We ran r2SCAN+rVV10 on C10H6CuN4O4 (P21/c) and found that its μ_Cu is 0.65 μB.